Simulation summary

DD-RSH-CAM run on YAl₃N₄ [No. 8], vanadium on the Y site, an ordered alloy finished: distance from the V atom to its nearest neighbour, N (charge +2) = 1.77 Å, displacement of the V atom from the lattice site (charge +2) = 0.04 Å, distance from the V atom to its nearest neighbour, N (charge +1) = 1.83 Å, displacement of the V atom from the lattice site (charge +1) = 0.02 Å, distance from the V atom to its nearest neighbour, N (charge 0) = 1.93 Å, displacement of the V atom from the lattice site (charge 0) = 0.02 Å